First-principles data

| compound | case | functional | remark | result |
|---|---|---|---|---|
| amorphous SiO2 with 4.1 OH/nm² | reaction O-H* + Co(iPr-amd)2 → O-Co(iPr-amd)* + HiPr-amd (Co(iPr-amd)2 = bis(N,N'-diisopropylacetamidinato)cobalt), 1.45 nm² cell, gas at 10 Pa | transition-state theory on optB88-vdW//r2SCAN+rVV10 | r2SCAN+rVV10 missed its lab check on sticking probabilities; from a constrained structure, not a true saddle; its electronic state is in doubt; one patch of a glass that a learned potential made; the slab has a lower form; with estimated vibrations | lg(r_net / s⁻¹) per site, competing pathways excluded, T = 150 °C 1.9; lg(r_net / s⁻¹) per site, competing pathways excluded, T = 250 °C 3.0; lg(r_net / s⁻¹) per site, competing pathways excluded, T = 350 °C 1.6; lg(r_net / s⁻¹) per site, competing pathways excluded, T = 450 °C 0.3 |
| clean tungsten (110) surface | reaction C4H12NSi* → CH3* + C3H9NSi* at a full inhibitor layer of bis(dimethylamino)dimethylsilane (bound by SiMe2(NMe2)2 → SiC4H12N* + C2H6N*; 1.3 per nm²), 1.48 nm² cell | transition-state theory on rev-vdW-DF2//r2SCAN+rVV10 | r2SCAN+rVV10 missed its lab check on layers' densities and losses; faster ways of decomposing weren't searched; the product can fall back, so it assumes a further step that takes 1 s; the products may lie far above their lowest places; with estimated vibrations | lg(r_net / s⁻¹) per site, competing pathways excluded, T = 150 °C -5.4; lg(r_net / s⁻¹) per site, competing pathways excluded, T = 250 °C -4.5; lg(r_net / s⁻¹) per site, competing pathways excluded, T = 350 °C -3.9; lg(r_net / s⁻¹) per site, competing pathways excluded, T = 450 °C -3.4 |
| amorphous HfO2 with 6.7 OH/nm² | reaction C6H6O3P* + H* → C6H6 + HO3P* at a full inhibitor layer of phenylphosphonic acid (bound by PhPO3H2 + OH* → PC6H5O3* + H* + H2O; 3.3 per nm²), 1.19 nm² cell | transition-state theory on optB88-vdW//r2SCAN+rVV10 | r2SCAN+rVV10 missed its lab check on layers' densities and losses; one patch of a glass that a learned potential made; other bonds change too; the loss may only thin the layer | lg(r_net / s⁻¹) per site, competing pathways excluded, T = 150 °C -13.5; lg(r_net / s⁻¹) per site, competing pathways excluded, T = 250 °C -8.4; lg(r_net / s⁻¹) per site, competing pathways excluded, T = 350 °C -5.0; lg(r_net / s⁻¹) per site, competing pathways excluded, T = 450 °C -2.5 |
| clean copper (111) surface | reaction Co(CO)3(NO) → O* + C3CoNO3*, 0.88 nm² cell, gas at 10 Pa | transition-state theory on optB88-vdW//r2SCAN+rVV10 | r2SCAN+rVV10 missed its lab check on sticking probabilities; the product can fall back, so it assumes a further step that takes 1 s | lg(r_net / s⁻¹) per site, competing pathways excluded, T = 150 °C -3.1; lg(r_net / s⁻¹) per site, competing pathways excluded, T = 250 °C -2.9; lg(r_net / s⁻¹) per site, competing pathways excluded, T = 350 °C -4.3; lg(r_net / s⁻¹) per site, competing pathways excluded, T = 450 °C -5.7 |
| amorphous Si3N4 with 4.3 NH2 and 4.3 NH per nm² | reaction [C6H12BO2]* + Ru(tmm)(CO)3 → [C6H12BO2]Ru(tmm)(CO)2* + CO (Ru(tmm)(CO)3 = tricarbonyl(trimethylenemethane)ruthenium) at a full inhibitor layer of pinacolborane (bound by HBpin + H* → BC6H12O2* + H2; 1.7 per nm²), less one molecule per cell,, 1.16 nm² cell, gas at 10 Pa | transition-state theory on ωB97M-V//r2SCAN+rVV10 | not checked against measurements; its edge-sharing tetrahedra may be unusually reactive; one patch of a glass that a learned potential made; the slab has a lower form; with estimated vibrations | lg(r_net / s⁻¹) per site, competing pathways excluded, T = 150 °C -12.6; lg(r_net / s⁻¹) per site, competing pathways excluded, T = 250 °C -10.2; lg(r_net / s⁻¹) per site, competing pathways excluded, T = 350 °C -8.6 |
| amorphous Al2O3 with 7.2 OH/nm² | reaction [C6H5FN]* + MoCl5 → Cl* + [C6H5FN]MoCl4 at a full inhibitor layer of FC6H4NH2 (bound by FC6H4NH2 + OH* → C6H5NF* + H2O; 3.6 per nm²), 1.11 nm² cell, gas at 10 Pa | transition-state theory on optB88-vdW//r2SCAN+rVV10 | not checked against measurements; from a constrained structure, not a true saddle; in the adsorbed product the ligand only bridges to the surface; one patch of a glass that a learned potential made; the adsorbed precursor is ionized, so this holds only at about one per cell; the constraint may raise the top; the slab has a lower form; with estimated vibrations | lg(r_net / s⁻¹) per site, competing pathways excluded, T = 250 °C -8.2; lg(r_net / s⁻¹) per site, competing pathways excluded, T = 400 °C -6.9; lg(r_net / s⁻¹) per site, competing pathways excluded, T = 550 °C -6.1 |
| Si(100)(2×1) saturated with one OH/H pair per dimer (all OH on one side of the row) | reaction O-[C3H9Si]* + MoCl5 → O-MoCl4* + [C3H9Si]Cl at a full inhibitor layer of (dimethylamino)trimethylsilane (bound by SiMe3(NMe2) + H* → SiC3H9* + C2H7N; 3.4 per nm²), 1.18 nm² cell, gas at 10 Pa | transition-state theory on optB88-vdW//r2SCAN+rVV10 | not checked against measurements; an electron may have moved between the precursor and the surface; from a constrained structure, not a true saddle; the final products' energy is unknown; with estimated vibrations | lg(r_net / s⁻¹) per site, competing pathways excluded, T = 250 °C -37.9; lg(r_net / s⁻¹) per site, competing pathways excluded, T = 400 °C -29.5; lg(r_net / s⁻¹) per site, competing pathways excluded, T = 550 °C -24.2 |
| bare Ru(0001) | reaction Ta(NtBu)(NMe2)3 → C10H26N4Ta* + H* (by C-H scission; Ta(NtBu)(NMe2)3 = (tert-butylimido)tris(dimethylamido)tantalum) at a full inhibitor layer of butanethiol (bound by BuSH → C4H9S* + ½ H2; 5.7 per nm²), 1.57 nm² cell, gas at 10 Pa | transition-state theory on rev-vdW-DF2//r2SCAN+rVV10 | not checked against measurements; a surface atom is drawn up, over an unknown barrier; from a constrained structure, not a true saddle; the final products' energy is unknown; with estimated vibrations | lg(r_net / s⁻¹) per site, competing pathways excluded, T = 150 °C -65.2; lg(r_net / s⁻¹) per site, competing pathways excluded, T = 250 °C -54.1; lg(r_net / s⁻¹) per site, competing pathways excluded, T = 350 °C -46.6 |
| hydroxyl-covered hexagonal La2O3(0001) (OH coverage 10.0 nm⁻²) | reaction MoO2Cl2 → MoO2Cl* + Cl* at a full inhibitor layer of butanethiol (bound by BuSH + OH* → C4H9S* + H2O; 5.8 per nm²), less one molecule per cell,, 1.20 nm² cell, gas at 10 Pa | transition-state theory on optB88-vdW//r2SCAN+rVV10 | not checked against measurements; from a constrained structure, not a true saddle; in the adsorbed product the ligand only bridges to the surface; the product can fall back, so it assumes a further step that takes 1 s; the slab has a lower form; the surface has many forms, and lower ones may exist; the top may be a constrained point on the way into the layer; the top of the way in, as none of the reaction's own was located; with estimated vibrations | lg(r_net / s⁻¹) per site, competing pathways excluded, T = 250 °C -7.1; lg(r_net / s⁻¹) per site, competing pathways excluded, T = 400 °C -8.8; lg(r_net / s⁻¹) per site, competing pathways excluded, T = 550 °C -9.8 |
| bare TiN(100) | reaction MoCl5 → MoCl4* + Cl* at a full inhibitor layer of acetone (bound by acetone → C3H5O* + ½ H2; 3.4 per nm²), 1.78 nm² cell, gas at 10 Pa | transition-state theory on r2SCAN+rVV10 | not checked against measurements; from a constrained structure, not a true saddle; with estimated vibrations | lg(r_net / s⁻¹) per site, competing pathways excluded, T = 250 °C 4.1; lg(r_net / s⁻¹) per site, competing pathways excluded, T = 400 °C 4.1; lg(r_net / s⁻¹) per site, competing pathways excluded, T = 550 °C 3.9 |
| model native oxide of copper, Cu2O(100) with 5.6 bridging OH per nm², holding the surface product of O-H* + MoO2Br2 → O-MoO2Br* + HBr | reaction MoO2Br* + H2 → MoHOBr(OH)*, 1.43 nm² cell, gas at 10 Pa | transition-state theory on rev-vdW-DF2//r2SCAN+rVV10 | not checked against measurements; a lower path may exist; the path was followed in a higher electronic state; the product can fall back, so it assumes a further step that takes 1 s; with estimated vibrations | lg(r_net / s⁻¹) per site, competing pathways excluded, T = 150 °C -18.0; lg(r_net / s⁻¹) per site, competing pathways excluded, T = 250 °C -16.7; lg(r_net / s⁻¹) per site, competing pathways excluded, T = 350 °C -15.8; lg(r_net / s⁻¹) per site, competing pathways excluded, T = 450 °C -15.2 |
| disordered RuO2 layer on Ru(0001), with 3.8 OH per nm² (a model of ruthenium's native oxide), carrying the product of O-H* + MoOCl4 → O-MoOCl3* + HCl | reaction MoOCl3* + H2 → MoHCl3(OH)*, 1.57 nm² cell, gas at 10 Pa | transition-state theory on r2SCAN+rVV10 | not checked against measurements; one patch of a glass that a learned potential made; the product can fall back, so it assumes a further step that takes 1 s; with estimated vibrations | lg(r_net / s⁻¹) per site, competing pathways excluded, T = 150 °C -15.5; lg(r_net / s⁻¹) per site, competing pathways excluded, T = 250 °C -14.8; lg(r_net / s⁻¹) per site, competing pathways excluded, T = 350 °C -14.4; lg(r_net / s⁻¹) per site, competing pathways excluded, T = 450 °C -14.0 |
| amorphous MoO3 with 4.1 OH/nm² (model of the native oxide on Mo) | reaction O-H* + Ru(EtCp)2 → O-Ru(EtCp)* + EtCpH (Ru(EtCp)2 = bis(ethylcyclopentadienyl)ruthenium) at a full inhibitor layer of pyridine (bound by pyridine → C5H4N* + H*; 2.0 per nm²), less one molecule per cell,, 1.46 nm² cell, gas at 10 Pa | transition-state theory on r2SCAN+rVV10 | not checked against measurements; a structure isn't fully relaxed; from a constrained structure, not a true saddle; one patch of a glass that a learned potential made; with estimated vibrations | lg(r_net / s⁻¹) per site, competing pathways excluded, T = 150 °C -9.1; lg(r_net / s⁻¹) per site, competing pathways excluded, T = 250 °C -6.5; lg(r_net / s⁻¹) per site, competing pathways excluded, T = 350 °C -4.7 |
| clean platinum (111) surface | reaction C5H7O2* + H2O → Hacac + OH* at a full inhibitor layer of acetylacetone (enol) (bound by Hacac → C5H7O2* + ½ H2; 2.4 per nm²), 1.67 nm² cell, gas at 10 Pa | transition-state theory on optB88-vdW//r2SCAN+rVV10 | r2SCAN+rVV10 missed its lab check on layers' densities and losses; a higher saddle may lie on the way; other bonds change too; the loss may only thin the layer | lg(r_net / s⁻¹) per site, competing pathways excluded, T = 150 °C -10.5; lg(r_net / s⁻¹) per site, competing pathways excluded, T = 250 °C -8.2; lg(r_net / s⁻¹) per site, competing pathways excluded, T = 350 °C -6.7; lg(r_net / s⁻¹) per site, competing pathways excluded, T = 450 °C -5.6 |
| Co native oxide surface model: wurtzite CoO(0001), 5.7 OH/nm², all bridging | reaction [C4H9O3P]H* + MoCl5 → [C4H9O3P]MoCl4* + HCl at a full inhibitor layer of butylphosphonic acid (bound by BuPO3H2 → PC4H10O3* + H*; 2.8 per nm²), 1.40 nm² cell, gas at 10 Pa | transition-state theory on HSE06-D3(BJ)//r2SCAN+rVV10 | not checked against measurements; a chelated product may be lower; an unconfirmed saddle; its electronic state is in doubt; the separated products may be too high; with estimated vibrations | lg(r_net / s⁻¹) per site, competing pathways excluded, T = 250 °C 3.9; lg(r_net / s⁻¹) per site, competing pathways excluded, T = 400 °C 3.6; lg(r_net / s⁻¹) per site, competing pathways excluded, T = 550 °C 3.3 |
| hydroxylated rutile SnO2(110) carrying 4.7 terminal OH per nm² and 4.7 bridging OH per nm² | reaction O-H* + HfCl4 → O-HfCl3* + HCl at a full inhibitor layer of (dimethylamino)trimethylsilane (bound by SiMe3(NMe2) + H* → SiC3H9* + C2H7N; 2.3 per nm²), 1.29 nm² cell, gas at 10 Pa | transition-state theory on HSE06-D3(BJ)//r2SCAN+rVV10 | not checked against measurements; from a constrained structure, not a true saddle; sensitive to the slab's thickness; with estimated vibrations | lg(r_net / s⁻¹) per site, competing pathways excluded, T = 150 °C -15.1; lg(r_net / s⁻¹) per site, competing pathways excluded, T = 250 °C -12.4; lg(r_net / s⁻¹) per site, competing pathways excluded, T = 350 °C -10.5 |